First-principles data

MgZnO2:In (space group Pmc2₁) with In substituting 12.5% of Mg, [In_Mg] = 2.6×10²¹ cm⁻³, long-range-ordered alloy, regularly spaced neutral dopants, constrained to the pristine r2SCAN cell, no SO coupling
functional: r2SCAN
remark: not checked against measurements
impurity potential seen by electrons 1.88 eV from EC at a crystal momentum transfer of 0.96 Å⁻¹ (rms matrix element × V_cell): 140 eV Å³

cubic SrTiO3 (Pm-3m) doped with Hf on 12.5% of the Ti sites (2.1×10²¹ cm⁻³), periodic neutral impurities, r2SCAN lattice of the undoped host, spin-orbit coupling neglected
functional: LAK on r2SCAN geometries
remark: not checked against measurements; forms that distort the whole host were lower
impurity potential seen by electrons 0.09 eV from EC at a crystal momentum transfer of 0.80 Å⁻¹ (rms matrix element × V_cell): 86 eV Å³

germanium-doped anatase TiO2 (I41/amd), 6.25% Ti-site substitution, 1.8×10²¹ cm⁻³, periodic neutral impurities, r2SCAN lattice of the undoped host, spin-orbit coupling neglected
functional: TASK on r2SCAN geometries
remark: not checked against measurements
impurity potential seen by electrons 0.12 eV from EC at a crystal momentum transfer of 0.66 Å⁻¹ (rms matrix element × V_cell): 38 eV Å³

crystalline Si3Ge (P-4m2) with 7.5×10²⁰ cm⁻³ of Pb impurities at 6.25% Ge-site occupancy, long-range-ordered alloy, regularly spaced neutral dopants, constrained to the pristine r2SCAN cell, no SO coupling
functional: LAK on r2SCAN geometries
remark: not checked against measurements
impurity potential seen by electrons 0.21 eV from EC at a crystal momentum transfer of 0.57 Å⁻¹ (rms matrix element × V_cell): 22 eV Å³

As-doped ZnO (P63mc, 2.78% of Zn sites substituted, 1.2×10²¹ cm⁻³), q = 0 dopants in a periodic supercell, undoped-host r2SCAN lattice parameters, site symmetry Cs, scalar-relativistic
functional: TASK on r2SCAN geometries
remark: not checked against measurements; another form is close in energy, and other methods may prefer it
impurity potential seen by electrons 1.05 eV from EC at a crystal momentum transfer of 0.60 Å⁻¹ (rms matrix element × V_cell): 140 eV Å³

silicon-doped anatase TiO2 (I41/amd), 6.25% Ti-site substitution, 1.8×10²¹ cm⁻³, periodic neutral impurities, r2SCAN lattice of the undoped host, spin-orbit coupling neglected
functional: TASK on r2SCAN geometries
remark: not checked against measurements
impurity potential seen by electrons 0.12 eV from EC at a crystal momentum transfer of 0.66 Å⁻¹ (rms matrix element × V_cell): 25 eV Å³

I-doped 2H-MoS2 (P63/mmc) with 2.08% of S sites substituted (7.7×10²⁰ cm⁻³), ordered uncharged dopants in a bulk layered crystal, r2SCAN+rVV10-optimized lattice of the undoped material, spin-orbit effects ignored
functional: r2SCAN on r2SCAN+rVV10 geometries
remark: not checked against measurements; its carriers are neither clearly free nor bound
impurity potential seen by electrons 0.00 eV from EC at a crystal momentum transfer of 1.32 Å⁻¹ (rms matrix element × V_cell): 10 eV Å³